DFT results

With DFT-PBEsol, we obtain for BiTlTe₂ [R-3m, #166] a min. optical phonon freq. at Γ (imag. as negative) of 49.16 cm-1. Calculations on MgCuZn2O4 [P-42m] with SevenNet-0 (machine-learned potential) yield a min. optical phonon freq. at Γ (imag. as negative) of 91.03 cm-1. Calculations on WZ InP (+1.6% axial strain in the [1-100] direction) with DFT-PBE yield a min. optical phonon freq. at Γ (imag. as negative) of 52.09 cm-1. Calculations on CuSe [P4/nmm] with r2SCAN+rVV10 yield a min. optical phonon freq. at Γ (imag. as negative) of 111.5 cm-1.